First-principles data

ωB97X-D3(BJ) gives the gas-phase oxidative addition Ir(acac) + HCl → IrH(acac)Cl (acac: acetylacetonate) a reaction entropy at 298 K and 1 bar of -137.3 J/(mol K) and a zero-point contribution to the reaction enthalpy of 7.0 kJ/mol.
ωB97X-D3(BJ) gives the gas-phase insertion Al(CH3CH(CH3)O)(CH3)2 + SiH2 → Al(CH3CH(CH3)O)(SiH2CH3)(CH3) a reaction entropy at 298 K and 1 bar of -168.8 J/(mol K) and a zero-point contribution to the reaction enthalpy of 18.8 kJ/mol.
ωB97X-D3(BJ) gives the gas-phase ligand exchange RuF5 + AlH(CH3)2 → RuHF4 + Al(CH3)2F a reaction entropy at 298 K and 1 bar of 5.6 J/(mol K) and a zero-point contribution to the reaction enthalpy of 3.8 kJ/mol.
ωB97X-D3(BJ) gives the formation of Zn(CH3CH)(C2H5) and H2O from Zn(C2H5)2 and OH via gas-phase abstraction a reaction entropy at 298 K and 1 bar of 22.1 J/(mol K) and a zero-point contribution to the reaction enthalpy of -1.4 kJ/mol.
ωB97X-D3(BJ) gives the gas-phase protolysis Rh(acac)(cod) + HCl → Rh(cod)Cl + Hacac (Hacac: acetylacetone (enol), acac: acetylacetonate, cod: 1,5-cyclooctadiene) a reaction entropy at 298 K and 1 bar of 56.7 J/(mol K) and a zero-point contribution to the reaction enthalpy of 10.0 kJ/mol.
ωB97X-D3(BJ) predicts that the formation of Nb(SiF2I)I4 from NbI5 and SiF2 via gas-phase insertion has a reaction entropy at 298 K and 1 bar of -179.1 J/(mol K) and a zero-point contribution to the reaction enthalpy of 7.9 kJ/mol.
ωB97X-D3(BJ) predicts that the gas-phase silylation Pt(CH3)2(cod) + Si2H6 → Pt(SiH3)(CH3)(cod) + SiH3CH3 (cod: 1,5-cyclooctadiene) has a reaction entropy at 298 K and 1 bar of 9.5 J/(mol K) and a zero-point contribution to the reaction enthalpy of 1.0 kJ/mol.
ωB97X-D3(BJ) gives the exchange reaction TaCl5(g) + Al(CH3)3(g) → Ta(CH3)Cl4(g) + Al(CH3)2Cl(g) a reaction entropy at 298 K and 1 bar of 17.3 J/(mol K) and a zero-point contribution to the reaction enthalpy of 2.4 kJ/mol.
ωB97X-D3(BJ) predicts that the gas-phase abstraction Al(CH3CH(CH3)O)(CH3)2 + CH3 → Al(CH3CH(CH2)O)(CH3)2 + CH4 has a reaction entropy at 298 K and 1 bar of -8.8 J/(mol K) and a zero-point contribution to the reaction enthalpy of 0.7 kJ/mol.
ωB97X-D3(BJ) predicts that the gas-phase formation of Ti(CH3O)Cl3 and HCl from TiCl4 and CH3OH by protonolysis has a reaction entropy at 298 K and 1 bar of 4.7 J/(mol K) and a zero-point contribution to the reaction enthalpy of -11.0 kJ/mol.
ωB97X-D3(BJ) predicts that the gas-phase reaction WF6 + Si(OH)(NH2)3 → W(OSi(NH2)3)F5 + HF (second reactant: a molecular model of a silanol on nitride; surface modeled: silicon nitride) has a reaction entropy at 298 K and 1 bar of -21.1 J/(mol K) and a zero-point contribution to the reaction enthalpy of -5.7 kJ/mol.
ωB97X-D3(BJ) predicts that the Rh(CH2CHCH2)3 + SiH3N(CH3)2 → Rh(CH2CHCH2)2(N(CH3)2) + SiH3CH2CHCH2 ligand-transfer reaction in the gas phase has a reaction entropy at 298 K and 1 bar of 20.3 J/(mol K) and a zero-point contribution to the reaction enthalpy of -4.5 kJ/mol.
ωB97X-D3(BJ) gives the gas-phase reaction HfCpCl3 + cyclo[NHSiH2NHSiH2] → Hf(cyclo[NSiH2NHSiH2])Cl3 + CpH (second reactant: a molecular model of a silazane ring of two Si; surface modeled: silicon nitride) (remark: a structure keeps a stray imaginary mode) a reaction entropy at 298 K and 1 bar of 13.7 J/(mol K) and a zero-point contribution to the reaction enthalpy of -4.2 kJ/mol.
ωB97X-D3(BJ) predicts that the gas-phase ligand exchange SiBr4 + SiH2Cl2 → SiBr3Cl + SiH2BrCl has a reaction entropy at 298 K and 1 bar of 18.9 J/(mol K) and a zero-point contribution to the reaction enthalpy of 0.1 kJ/mol.
ωB97X-D3(BJ) predicts that the gas-phase protolysis Ru(EtCp)2 + N2H4 → Ru(NH2NH)(EtCp) + EtCpH (EtCpH: 1-ethylcyclopentadiene) has a reaction entropy at 298 K and 1 bar of 44.7 J/(mol K) and a zero-point contribution to the reaction enthalpy of -6.2 kJ/mol.
ωB97X-D3(BJ) predicts that the gas-phase reaction HN(CH3)2 + cyclo[NHSiH2NHSiH2] → CH3N(CH3)SiH2NHSiH2NH2 (second reactant: a molecular model of a silazane ring of two Si; surface modeled: silicon nitride) (remark: a structure keeps a stray imaginary mode) has a reaction entropy at 298 K and 1 bar of -135.8 J/(mol K) and a zero-point contribution to the reaction enthalpy of 3.0 kJ/mol.
ωB97X-D3(BJ) gives the gas-phase abstraction Al(CH3CH(CH3)O)(CH3)2 + OH → Al(CH3CH(CH3)O)(CH2)(CH3) + H2O a reaction entropy at 298 K and 1 bar of 2.0 J/(mol K) and a zero-point contribution to the reaction enthalpy of 0.5 kJ/mol.
ωB97X-D3(BJ) gives the gas-phase ligand exchange Rh(CH2CHCH2)3 + AlH3 → RhH(CH2CHCH2)2 + AlH2(CH2CHCH2) a reaction entropy at 298 K and 1 bar of 46.4 J/(mol K) and a zero-point contribution to the reaction enthalpy of 1.0 kJ/mol.
ωB97X-D3(BJ) gives the gas-phase ligand exchange RuCl4 + AlH3 → RuHCl3 + AlH2Cl (remark: a ground state's spin is unsure) a reaction entropy at 298 K and 1 bar of 23.2 J/(mol K) and a zero-point contribution to the reaction enthalpy of 7.5 kJ/mol.
ωB97X-D3(BJ) predicts that the exchange reaction B(CH3)3(g) + Si2H6(g) → BH(CH3)2(g) + CH3SiH2SiH3(g) has a reaction entropy at 298 K and 1 bar of 22.5 J/(mol K) and a zero-point contribution to the reaction enthalpy of 2.7 kJ/mol.
ωB97X-D3(BJ) gives the gas-phase reaction Mo(N(CH3)2)4 + SiH3OH → Mo(N(CH3)2)3(OSiH3) + HN(CH3)2 (second reactant: a molecular model of a lone silanol, in its smallest model; surface modeled: silica) a reaction entropy at 298 K and 1 bar of 20.1 J/(mol K) and a zero-point contribution to the reaction enthalpy of 6.8 kJ/mol.
ωB97X-D3(BJ) gives the gas-phase reaction Ru(C2H5)Cp(CO)2 + HOSiH2OSiH2OH → Ru(OSiH2OSiH2OH)Cp(CO)2 + C2H6 (second reactant: a molecular model of a pair of neighbouring silanols; surface modeled: silica) a reaction entropy at 298 K and 1 bar of -53.8 J/(mol K) and a zero-point contribution to the reaction enthalpy of 1.7 kJ/mol.
ωB97X-D3(BJ) predicts that the gas-phase protolysis TiBr4 + (CH3)2NNH2 → Ti(CH3N(CH3)NH)Br3 + HBr has a reaction entropy at 298 K and 1 bar of -15.4 J/(mol K) and a zero-point contribution to the reaction enthalpy of -13.8 kJ/mol.
ωB97X-D3(BJ) predicts that the homogeneous gas-phase silylation step Sn(CH3)4 + SiH4 → Sn(SiH3)(CH3)3 + CH4 has a reaction entropy at 298 K and 1 bar of 10.8 J/(mol K) and a zero-point contribution to the reaction enthalpy of 6.0 kJ/mol.